BiSe2 (C2/m) was studied in r²SCAN shifted to the HSE06 gap + SOC, where its calculated onset above band gap equals 0.14 eV, its onset of direct absorption at 10 per μm equals 1.29 eV, its direct absorption at 589 nm equals 44 per μm and its efficiency of an ideal solar cell 0.5 μm thick by direct absorption equals 19.3 %.
Within r²SCAN+rVV10, As$_2$Ca$_6$Cl$_3$P (C2/m) is found to have a hole mass (along a) of 1.5 m_e, a hole mass (along b) of 1.5 m_e and a hole mass (normal to the ab plane) of 3.3 m_e.
Within r2SCAN, Ag$_4$LaMg$_2$Y (R$\bar{3}$m) is found to have an absorption of a small sphere in water (400 to 700 nm) of 30 μm²/μm³ and an absorption of a small sphere in water (700 to 1350 nm) of 6.6 μm²/μm³.
Within r²SCAN+rVV10, AgAlBr3Cl (P1) is found to have a calculated least direct gap of 3.82 eV.
CoIrLa$_2$N (P4/mmm) was studied in r2SCAN, where its resistivity times mean free path along worst axis equals 46.3 ×10⁻¹⁶ Ω m².
AgCO$_3$Rb (Ibca) was studied in r2SCAN, where its electron density of states mass equals 2.0 m_e, its effective density of conduction states at 300 K equals 7.1e+19 per cm³, its distance to the next conduction band equals 0.46 eV, its hole mass equals 5.7 m_e, its hole density of states mass equals 8.7 m_e and its effective density of valence states at 300 K equals 6.4e+20 per cm³.
Au$_4$Zn$_3$ (Im$\bar{3}$m) was studied in r2SCAN, where its mean Bader charge (Au) equals -0.48 e and its mean Bader charge (Zn) equals 0.64 e.
ordered Ba$_{0.5}$Sr$_{0.5}$CrO$_4$ (R$\bar{3}$) was studied in r2SCAN, where its electron density of states mass equals 18 m_e, its effective density of conduction states at 300 K equals 1.8e+21 per cm³, its distance to the next conduction band equals 0.00 eV, its hole mass equals 5.1 m_e, its hole density of states mass equals 11 m_e and its effective density of valence states at 300 K equals 9.4e+20 per cm³.
Au$_7$Pd$_4$Pt (P$\bar{3}$m1) was studied in r2SCAN, where its states at the Fermi level per eV per atom of its element (Pd 4d) equals 0.80, its states at the Fermi level per eV per atom of its element (Pt 5d) equals 0.77 and its states at the Fermi level per eV per atom of its element (Au 5d) equals 0.090.
Within r2SCAN, Ba6IrAg2 (P21/c) is found to have a field gradient Vzz (Ag) of 3.42 ×10²¹ V/m² and a field gradient's asymmetry (Ag) of 0.78.
Within HSE06, Cs2Nd2PaS6 (C2/m) (remark: 4f levels left out) is found to have a calculated band gap of 1.83 eV.
Within r2SCAN, CsCu$_3$Dy$_2$S$_5$ (Cmcm) is found to have an energy of formation of -1.46 eV/atom.
Within r2SCAN, Ir$_5$RuV$_2$ (Amm2) is found to have a permittivity at 633 nm (ε1) of 17 and a permittivity at 633 nm (ε2) of 49.
Within r²SCAN+U, BiCrAsO6 (C2) is found to have an electrons per atom (filled shells, As 4s) of 0.7, a band centre from the valence band top (filled shells, As 4s) of -9.75 eV, an electrons per atom (filled shells, As 4p) of 1.1, a band centre from the valence band top (filled shells, As 4p) of -6.06 eV, an electrons per atom (filled shells, O 2p) of 4.9 and a band centre from the valence band top (filled shells, O 2p) of -3.42 eV.
Ca2MgF6 (P42/mnm) was studied in r²SCAN shifted to the HSE06 gap, where its refractive index at 589 nm (across c) equals 1.40 and its refractive index at 589 nm (along c) equals 1.42.
Within r²SCAN shifted to the HSE06 gap, Ag$_2$HK$_3$O$_{14}$P$_4$ (P$\bar{1}$) is found to have a refractive index at long wavelengths of 1.79, an electronic permittivity of 3.22, a refractive index at 589 nm of 2.12, a birefringence at long wavelengths of 0.541, a birefringence at 589 nm of 1.234 and an onset of direct absorption at 1 per μm of 2.48 eV.
Within r2SCAN, HfSc$_2$Zn$_5$ (I4/mmm) is found to have an interband ε2 (3 eV) of 15 and an interband ε2 (5 eV) of 8.6.
Within r²SCAN+rVV10 shifted to the HSE06 gap, HgI$_2$Sn (R3m) is found to have a refractive index at long wavelengths of 2.67, an electronic permittivity of 7.11, a refractive index at 589 nm of 3.05, a birefringence at long wavelengths of 0.091, a birefringence at 589 nm of 0.144 and an onset of direct absorption at 1 per μm of 2.31 eV.
Within r2SCAN, CaAg(SeO4)2 (C2/m) is found to have a nearest neighbours (Se–O) of 1.63 Å, a nearest neighbours (Ag–O) of 2.10 Å and a nearest neighbours (Ca–O) of 2.30 Å.
Within r2SCAN, AuNTaV$_2$ (P4/mmm) is found to have a resistivity times mean free path along worst axis of 20.9 ×10⁻¹⁶ Ω m².
Within r2SCAN, Sc4Se5S (C2/m) is found to have an elastic constant (C11) of 115 GPa, an elastic constant (C12) of 28.9 GPa, an elastic constant (C13) of 30.8 GPa, an elastic constant (C22) of 118 GPa, an elastic constant (C23) of 24.9 GPa and an elastic constant (C33) of 75.1 GPa.
AuC$_2$GeHf$_4$ (P$\bar{6}$m2) was studied in r2SCAN (remark: metallic, and in good metals electrons carry most of the heat), where its electronic thermal conductivity by Wiedemann Franz at 300 K (PBEsol) equals 24 W/(m K), its bulk over shear modulus equals 2.01, its longitudinal sound speed equals 4.64 km/s, its transverse sound speed equals 2.54 km/s, its mean sound speed equals 2.83 km/s, its Debye temperature equals 334 K and its minimum lattice thermal conductivity equals 0.85 W/(m K).
Cl$_6$RbScSn (P312) was studied in r²SCAN+rVV10, where its mean Bader charge (Rb) equals 0.89 e, its mean Bader charge (Sc) equals 2.02 e, its mean Bader charge (Sn) equals 1.37 e and its mean Bader charge (Cl) equals -0.71 e.
Within r²SCAN+rVV10, cubic CuNH$_3$Cl (#199) is found to have a mean electron mass of 0.55 m_e.